Simulation summary

formula & system & method & remark & ²⁷Al Fermi contact coupling A_iso [MHz] & axial part b of the aluminum-27 hyperfine interaction (A∥ = A_iso + 2b) [MHz] \\
\hline
2H-AlN & nitrogen monovacancy paired with aluminum-site lithium, charge +2, spin 1/2, about Cs symmetry, nucleus: Al with 4 N at 1.87 to 1.88 Å, 1.88 Å from the atom with the most spin & PBEsol on HSE06 geometries & the isotropic part lacks core polarization & -18.2 & 0.96 \\